Formula  Symmetry  System  Theory  Remark  Average nearest-neighbor distance [angstrom]  Vertical distance between the film's topmost and bottommost nuclei [angstrom]  Shortest interatomic distance [angstrom]
Zn2CdSe3  P63mc, hexagonal  (10-10)-oriented surface, 3.5 Å film  DFT (PBEsol)  -  2.403  2.034  2.364
Al2PtIr  P4/mmm, tetragonal  (110)-oriented surface, 8.2 Å film  DFT (PBE)  -  2.604  6.342  2.545
Fe4ZrBaP4  C2/m, monoclinic  (010)-oriented surface, 5.7 Å film  DFT (PBE)  doubtful  2.273  5.600  2.085
In6PSb5  P-3m1  (10-10) surface, 3.7 Å film  DFT (PBE)  -  2.946  4.841  2.699